DFT results

Li₁₂Zn₃Al₃Sn₂ (Imm2, No. 44), wavelength: 800, thickness: 10 by PBEsol -> reflectance contrast between polarisations at 800 nm 6 points